According to r2SCAN, Na3FeSe3 [P21/c] has a Pugh's ratio B/G of 2.12, a longitudinal wave speed c_L of 3.40 km/s, a shear wave velocity of 1.83 km/s, an average acoustic velocity of 2.04 km/s, a Debye temperature T_D of 209 K and a κ_min of 0.46 W/(m K).
At the r2SCAN level, YCrSe3 [Pnma] shows a b-axis hole effective mass of 0.35 m0, an a-axis hole effective mass of 0.40 m0 and an effective mass of holes in the c direction of 1.5 m0.
According to r2SCAN+rVV10 shifted to the HSE06 gap, AgKRb2Cl4 [#63] has a refractive index in the long-wavelength limit of 1.62, a high-frequency dielectric constant of 2.61, a refractive index at a wavelength of 589 nm of 1.64, a long-wavelength birefringence of 0.020, a 589 nm birefringence of 0.024 and a V_d of 40.
According to r2SCAN+rVV10, ScRb3Cl6 [#225] has a calculated bandgap energy of 4.61 eV.
According to HSE06, CeRa2O4 [#55] has a calculated smallest direct band-gap energy E_g,dir of 4.08 eV, a calculated fundamental gap including spin–orbit effects of 3.76 eV and a calculated spin-orbit-corrected direct band-gap energy of 3.82 eV.
According to r2SCAN, Gd3Pd6Sb5 [Pmmn] has a formation energy per atom of -0.89 eV atom⁻¹.
At the r2SCAN+rVV10 level, KC6HO4Cl2·2H2O [#14] shows a K 3p PDOS per atom integrated over occupied states of 6.0, a K 3p-band center vs. VBM (occupied states) of -11.74 eV, a H 1s PDOS per atom integrated over occupied states of 0.4, a H 1s-band center vs. VBM (occupied states) of -7.75 eV, a C 2p PDOS per atom integrated over occupied states of 2.2 and a C 2p-band center vs. VBM (occupied states) of -5.93 eV.
At the r2SCAN level, GaIn4Zn3Sr2 [#115] shows a CIELAB lightness L* of 81, a CIELAB a* of 4, a colour coordinate b* of -1 and a CIELAB chroma C* of 4.